First-principles data

Lu2In (P63/mmc), (0001) surface, ending in half a plane of Lu over LuIn by DFT (r2SCAN) → E$_{vac}$ − E$_F$ 2.99 eV
Zr$_2$MoO$_6$(010) surface (P$\bar{1}$, triclinic), top layer Zr, then O, from the bulk band edges by r2SCAN+U → electron affinity 4.65 eV
LiZn(CO$_3$)(OH) (Pmn2$_1$, orthorhombic), lithium on the zinc site by r2SCAN with HSE06 band edges (remark: further charges may be stable) → emission FWHM at 300 K for electron capture in charge state 0 0.87 eV
Ti$_2$SnC MAX phase(0001) surface (P6$_3$/mmc, hexagonal), top layer Sn, then Ti by DFT (r2SCAN) → E$_{vac}$ − E$_F$ 5.04 eV
Y$_4$C$_7$ (P2$_1$/c, monoclinic), boron at the carbon position, site 4e, (x, y, z) = (0.3, 0.65, 0.24), μ limit with the lowest defect E$_{form}$ by r2SCAN with HSE06 band edges (remark: further charges may be stable) → energy of formation for net charge +3 with the electron chemical potential at the VBM 1.24 eV, energy of formation for net charge +2 with the electron chemical potential at the VBM 1.47 eV, energy of formation for net charge +1 with the electron chemical potential at the VBM 1.92 eV, energy of formation for net charge -1 with the electron chemical potential at the VBM 1.30 eV
CuAu-ordered In$_{0.5}$Ga$_{0.5}$P, interstitial hydrogen by r2SCAN with HSE06 band edges → (+1/−1) defect level above the top of the valence band 1.18 eV, (+1/−1) defect level below the bottom of the conduction band 0.57 eV
bixbyite Sc$_2$O$_3$, magnesium at the scandium position next to aluminum at the scandium position by hybrid DFT (HSE06) → pair binding energy (positive if bound) for (Al$_\text{Sc}$–Mg$_\text{Sc}$)$^{×}$ formed from Al$_\text{Sc}^{×}$ + Mg$_\text{Sc}^{×}$ 0.17 eV, pair binding energy (positive if bound) for (Al$_\text{Sc}$–Mg$_\text{Sc}$)′ formed from Al$_\text{Sc}^{×}$ + Mg$_\text{Sc}$′ -0.08 eV
TaW$_3$ (Fm$\bar{3}$m, cubic), isolated Mn impurity by DFT (r2SCAN) (remark: it replaces W; with a chemical potential of -0.03 eV for the replaced atom) → E$_{sol}$ relative to the pure solute element 0.75 eV
SiO$_2$(110) surface (C222$_1$, orthorhombic), top layer O, then Si, from the bulk band edges by hybrid DFT (HSE06) → electron affinity 2.82 eV; vs observed: SiO2 (amorphous): electron affinity = 0.9 eV (298 K)
CaF$_2$ (Pnma, orthorhombic), scandium at the calcium position by r2SCAN with HSE06 band edges → zero-phonon line (ZPL) for hole capture at q = 0 7.84 eV, Franck–Condon shift for hole capture at charge 0 2.04 eV, avg. phonon energy (h⁺ capture at q = 0) 43 meV, lower limit on the Huang–Rhys factor for hole capture by a center of charge 0 47.1, classical hole capture barrier (q = 0) 4.13 eV, emission peak energy for radiative hole capture in charge state 0 5.80 eV
InN0.977Sb0.023 (P63mc), random alloy by DFT (r2SCAN) → mixing enthalpy 32.6 meV/atom, alloy interaction parameter 2.939 eV per shared site, crystal density 6.86 g/cm3, excess volume relative to Vegard's law -0.3 %
alpha-BeO, Be$_\text{i}$ migration, ion charge: 2, path: the easiest by HSE06 on a learned potential's paths → migration energy ΔE$_m$ 0.33 eV
Ti$_2$Cu$_3$ (P4/nmm, tetragonal), neutral titanium monovacancy, Ti-rich growth conditions, 2c site at fractional coordinates (0.25, 0.25, 0.65) by DFT (r2SCAN) → formation energy without structural relaxation 2.52 eV, change in total magnetic moment 1.4 μ_B
Pb$_3$ZrTi$_2$O$_9$ (Pmm2, orthorhombic), manganese at the zirconium position by r2SCAN with HSE06 band edges (remark: further charges may be stable) → zero-phonon transition energy for electron capture by the q = 0 defect 1.71 eV, structural relaxation energy after a defect of charge 0 captures an electron 1.14 eV, average vibrational quantum for electron capture by a centre of charge 0 60 meV, lower-bound Huang-Rhys factor for capture of an electron by the defect with charge 0 18.9, classical NMP barrier (e⁻ capture, initial charge state 0) 0.07 eV
ScWN3 (P21/m), W on N's site, site 2e at 0.78 0.25 0.76, in equilibrium with the phases into which the crystal would decompose by r2SCAN with HSE06 band edges (remark: further charges may be stable) → energy of formation for net charge +1 with the electron chemical potential at the VBM 4.89 eV
Zr3Pd2PtIn3 (P-62m), (11-21) surface, ending in half a plane of Pt over 2 Pd by DFT (r2SCAN) → E$_{vac}$ − E$_F$ 4.02 eV